1. SiC<sub>0.111</sub> glass (2.368 g/cc): r²SCAN with HSE06's shift (remark: a learned potential made the glass; this method failed a lab check: refractive index) index of refraction at 633 nm 4.231
2. Si<sub>26.9</sub>Al<sub>9.5</sub>O<sub>54.7</sub>N<sub>8.9</sub> glass: r²SCAN with HSE06's shift (remark: a learned potential made the glass) theoretical Tauc gap energy E<sub>T</sub> 6.09 eV, index of refraction at 633 nm 1.548
3. Si<sub>33.9</sub>Al<sub>4.2</sub>O<sub>37.8</sub>N<sub>24.2</sub> glass: r2SCAN (remark: a learned potential made the glass) low-frequency dielectric constant 6.12
4. amorphous In82Zn13Si5 oxide: r²SCAN with HSE06's shift (remark: a learned potential made the glass) index of refraction at 633 nm 2.108